First-principles data

formula & symmetry & system & functional & remark & result \\
\hline
triclinic VAg$_2$AsO$_6$ & P$\bar{1}$, No. 2 & - & PBE+U & - & lattice constant a 6.503 Å; lattice constant b 6.523 Å; lattice constant c 7.383 Å \\
tetragonal Ti$_3$Sr$_2$BaO$_9$ & P4/mmm, No. 123 & -0.8% biaxial strain in the (001) plane & r²SCAN & - & volume 12 Å³ per atom \\
Mn3Pd & Pm-3m & - & GGA-PBEsol & not the ground state & bulk modulus 272 GPa \\
rhombohedral WTiCAl & R3m, No. 160 & - & MACE-MPA-0 (machine-learned potential) & - & lowest optical phonon at the zone centre (negative if imaginary) 144.3 cm⁻¹ \\
Ba2CdSnH8 & P4mm & - & PBE+D3 & - & density of states within about 0.4 eV of the Fermi level 0.074 states/eV per atom \\
cubic perovskite yttrium monoaluminate & - & - & PBEsol+D3(BJ)-ATM & without LO-TO splitting & highest zone-center phonon frequency 812 cm⁻¹ \\
rhombohedral MoAsF & R3m, No. 160 & +2.25% uniaxial strain along [1-100], other dimensions held & DFT-LDA & doubtful & hole mass (harmonic mean over directions) 1.660 m_e \\
cubic Ag$_4$ScLu$_3$ & Im$\bar{3}$m, No. 229 & - & PET-MAD-S 1.6 (machine-learned potential) & - & lowest optical phonon at the zone centre (negative if imaginary) 36.53 cm⁻¹ \\
tetragonal HfZrPb$_2$O$_6$ & P4/mmm, No. 123 & - & GGA-PBE & - & lattice constant a 4.174 Å; lattice constant c 8.351 Å; density 8.903 g/cm³; mean distance to the nearest neighbour 2.257 Å; shortest distance from Pb to another atom 2.949 Å \\
tetragonal Al$_2$YTiO$_6$ & P4/mmm, No. 123 & - & GGA-PBEsol & - & calculated band gap 0.0 eV \\
cubic caesium germanium bromide & Pm$\bar{3}$m, No. 221 & - & PBEsol0 & - & calculated band gap 2.1 eV \\
tetragonal Sn$_3$GeSe$_4$ & I4/mmm, No. 139 & - & HSE & - & calculated band gap 0.0 eV \\